Computed values

With rev-vdW-DF2 with spin-orbit coupling, we obtain for a parallel vdW bilayer with the lower WSe2 layer on AbA sites and the upper MoSe2 layer on BcB sites (sites lettered from the bottom, anions in capitals, strained to a common lattice, doped by two symmetric gates, carriers at 300 K, atoms held fixed, steps are vacuum above minus below, each extrapolated to the plane midway between the outermost atoms) (remark: the same calculation in r2SCAN+rVV10 missed its lab check) a potential step ΔV at 3×10¹³ cm⁻² hole doping of -205.6 mV, a potential step ΔV at 1×10¹³ cm⁻² hole doping of -154.6 mV, a potential step ΔV at 0.3×10¹³ cm⁻² hole doping of -115.4 mV, a Δφ at zero carrier concentration of -94.3 mV, a Δφ (0.3×10¹³ electrons/cm²) of -97.4 mV and a Δφ (1×10¹³ electrons/cm²) of -103.9 mV. With r2SCAN+rVV10, we obtain for 2L PtSe2 with antiparallel AbC-AcB stacking order (site order bottom to top, uppercase = anion, symmetric double-gate doping, Tel = 300 K, fixed ions, ΔV = V_vac(top) − V_vac(bottom), each extrapolated to the midplane of the outermost atoms) (remark: this method missed its lab check) a potential step ΔV at 3×10¹³ cm⁻² hole doping of 75.0 mV, a potential step ΔV at 1×10¹³ cm⁻² hole doping of 78.7 mV, a potential step ΔV at 0.3×10¹³ cm⁻² hole doping of 80.0 mV, a Δφ at zero carrier concentration of 80.6 mV, a Δφ (0.3×10¹³ electrons/cm²) of 78.7 mV and a Δφ (1×10¹³ electrons/cm²) of 74.4 mV. With DFT-LDA, we obtain for a 4-layer stack of BN in Ab Bc Ab Bc stacking (site order bottom to top, uppercase = anion, symmetric double-gate doping, Tel = 300 K, fixed ions, ΔV = V_vac(top) − V_vac(bottom), each extrapolated to the midplane of the outermost atoms) (remark: the same calculation in r2SCAN+rVV10 missed its lab check) a potential step ΔV at 3×10¹³ cm⁻² hole doping of 22.8 mV, a potential step ΔV at 1×10¹³ cm⁻² hole doping of 64.6 mV, a potential step ΔV at 0.3×10¹³ cm⁻² hole doping of 112.4 mV and a Δφ at zero carrier concentration of 151.6 mV. Calculations on a 180°-twisted bilayer with a lower MoS2 layer on AbA sites and an upper WS2 layer on BaB sites (sites lettered from the bottom, anions in capitals, strained to a common lattice, doped by two symmetric gates, carriers at 300 K, atoms held fixed, steps are vacuum above minus below, each extrapolated to the plane midway between the outermost atoms) with rev-vdW-DF2 with spin-orbit coupling (remark: the same calculation in r2SCAN+rVV10 missed its lab check) yield a potential step ΔV at 3×10¹³ cm⁻² hole doping of 80.8 mV, a potential step ΔV at 1×10¹³ cm⁻² hole doping of 51.1 mV, a potential step ΔV at 0.3×10¹³ cm⁻² hole doping of 39.1 mV, a Δφ at zero carrier concentration of 33.6 mV, a Δφ (0.3×10¹³ electrons/cm²) of 50.1 mV and a Δφ (1×10¹³ electrons/cm²) of 77.4 mV. Calculations on MoSe2 (3 layers, stacked AbA BcB CaC) (site order bottom to top, uppercase = anion, symmetric double-gate doping, Tel = 300 K, fixed ions, ΔV = V_vac(top) − V_vac(bottom), each extrapolated to the midplane of the outermost atoms) with rev-vdW-DF2 with spin-orbit coupling (remark: the same calculation in r2SCAN+rVV10 missed its lab check) yield a potential step ΔV at 3×10¹³ cm⁻² hole doping of -48.6 mV, a potential step ΔV at 1×10¹³ cm⁻² hole doping of -87.7 mV, a potential step ΔV at 0.3×10¹³ cm⁻² hole doping of -102.4 mV, a Δφ at zero carrier concentration of -109.0 mV, a Δφ (0.3×10¹³ electrons/cm²) of -99.8 mV and a Δφ (1×10¹³ electrons/cm²) of -80.6 mV. With rev-vdW-DF2 with spin-orbit coupling, we obtain for the AbA BcB AbA polytype of 3-layer WS2 (site order bottom to top, uppercase = anion, symmetric double-gate doping, Tel = 300 K, fixed ions, ΔV = V_vac(top) − V_vac(bottom), each extrapolated to the midplane of the outermost atoms) (remark: the same calculation in r2SCAN+rVV10 missed its lab check) a potential step ΔV at 3×10¹³ cm⁻² hole doping of 0.0 mV, a potential step ΔV at 1×10¹³ cm⁻² hole doping of 0.0 mV, a potential step ΔV at 0.3×10¹³ cm⁻² hole doping of 0.0 mV, a Δφ at zero carrier concentration of 0.0 mV, a Δφ (0.3×10¹³ electrons/cm²) of 0.0 mV and a Δφ (1×10¹³ electrons/cm²) of 0.0 mV. With r2SCAN+rVV10, we obtain for 3L H-MoTe2 (AbA CaC AbA) (site order bottom to top, uppercase = anion, symmetric double-gate doping, Tel = 300 K, fixed ions, ΔV = V_vac(top) − V_vac(bottom), each extrapolated to the midplane of the outermost atoms) (remark: this method missed its lab check) a potential step ΔV at 3×10¹³ cm⁻² hole doping of 0.0 mV, a potential step ΔV at 1×10¹³ cm⁻² hole doping of 0.0 mV, a potential step ΔV at 0.3×10¹³ cm⁻² hole doping of 0.0 mV, a Δφ at zero carrier concentration of 0.0 mV, a Δφ (0.3×10¹³ electrons/cm²) of 0.0 mV and a Δφ (1×10¹³ electrons/cm²) of 0.0 mV. Calculations on two-layer GaSe in parallel orientation (lower layer AbbA, upper layer BccB) (site order bottom to top, uppercase = anion, symmetric double-gate doping, Tel = 300 K, fixed ions, ΔV = V_vac(top) − V_vac(bottom), each extrapolated to the midplane of the outermost atoms) with rev-vdW-DF2 (remark: the same calculation in r2SCAN+rVV10 missed its lab check) yield a potential step ΔV at 3×10¹³ cm⁻² hole doping of -17.1 mV, a potential step ΔV at 1×10¹³ cm⁻² hole doping of -21.7 mV, a potential step ΔV at 0.3×10¹³ cm⁻² hole doping of -23.8 mV, a Δφ at zero carrier concentration of -24.9 mV, a Δφ (0.3×10¹³ electrons/cm²) of -24.7 mV and a Δφ (1×10¹³ electrons/cm²) of -23.9 mV. Calculations on the SWSe/SeWS bilayer of Janus WSSe in the AbA BcB configuration (site order bottom to top, uppercase = anion, symmetric double-gate doping, Tel = 300 K, fixed ions, ΔV = V_vac(top) − V_vac(bottom), each extrapolated to the midplane of the outermost atoms) with DFT-LDA (remark: the same calculation in r2SCAN+rVV10 missed its lab check) yield a potential step ΔV at 3×10¹³ cm⁻² hole doping of -27.4 mV, a potential step ΔV at 1×10¹³ cm⁻² hole doping of -40.2 mV, a potential step ΔV at 0.3×10¹³ cm⁻² hole doping of -46.2 mV, a Δφ at zero carrier concentration of -49.1 mV, a Δφ (0.3×10¹³ electrons/cm²) of -45.8 mV and a Δφ (1×10¹³ electrons/cm²) of -38.8 mV. With DFT-LDA, we obtain for a bilayer of α-In2Se3-type In2S3 (fourfold side down) on α-In2Se3-type In2S3 (fourfold side up) in AcBbA BcCaB stacking (sites lettered from the bottom, anions in capitals, doped by two symmetric gates, carriers at 300 K, atoms held fixed, steps are vacuum above minus below, each extrapolated to the plane midway between the outermost atoms) (remark: the same calculation in r2SCAN+rVV10 missed its lab check) a potential step ΔV at 3×10¹³ cm⁻² hole doping of 2.0 mV, a potential step ΔV at 1×10¹³ cm⁻² hole doping of 3.2 mV, a potential step ΔV at 0.3×10¹³ cm⁻² hole doping of 5.4 mV, a Δφ at zero carrier concentration of 9.2 mV, a Δφ (0.3×10¹³ electrons/cm²) of 7.6 mV and a Δφ (1×10¹³ electrons/cm²) of 4.3 mV. Calculations on the AbA BcB AbA polytype of 3-layer WSe2 (site order bottom to top, uppercase = anion, symmetric double-gate doping, Tel = 300 K, fixed ions, ΔV = V_vac(top) − V_vac(bottom), each extrapolated to the midplane of the outermost atoms) with r2SCAN+rVV10 (remark: this method missed its lab check) yield a potential step ΔV at 3×10¹³ cm⁻² hole doping of 0.0 mV, a potential step ΔV at 1×10¹³ cm⁻² hole doping of 0.0 mV, a potential step ΔV at 0.3×10¹³ cm⁻² hole doping of 0.0 mV, a Δφ at zero carrier concentration of 0.0 mV, a Δφ (0.3×10¹³ electrons/cm²) of 0.0 mV and a Δφ (1×10¹³ electrons/cm²) of 0.0 mV. Calculations on a parallel bilayer of WSi2N4 in AbBcBbA BcCaCcB stacking (sites lettered from the bottom, anions in capitals, doped by two symmetric gates, carriers at 300 K, atoms held fixed, steps are vacuum above minus below, each extrapolated to the plane midway between the outermost atoms) with r2SCAN+rVV10 (remark: this method missed its lab check) yield a potential step ΔV at 3×10¹³ cm⁻² hole doping of 12.7 mV, a potential step ΔV at 1×10¹³ cm⁻² hole doping of 38.5 mV, a potential step ΔV at 0.3×10¹³ cm⁻² hole doping of 87.4 mV, a Δφ at zero carrier concentration of 133.7 mV, a Δφ (0.3×10¹³ electrons/cm²) of 77.9 mV and a Δφ (1×10¹³ electrons/cm²) of 37.4 mV. Calculations on an antiparallel bilayer of ZrSe2 in AbC AcB stacking (sites lettered from the bottom, anions in capitals, doped by two symmetric gates, carriers at 300 K, atoms held fixed, steps are vacuum above minus below, each extrapolated to the plane midway between the outermost atoms) with r2SCAN+rVV10 (remark: this method missed its lab check) yield a potential step ΔV at 3×10¹³ cm⁻² hole doping of 29.8 mV, a potential step ΔV at 1×10¹³ cm⁻² hole doping of 38.6 mV, a potential step ΔV at 0.3×10¹³ cm⁻² hole doping of 51.7 mV, a Δφ at zero carrier concentration of 64.2 mV, a Δφ (0.3×10¹³ electrons/cm²) of 44.8 mV and a Δφ (1×10¹³ electrons/cm²) of 26.0 mV.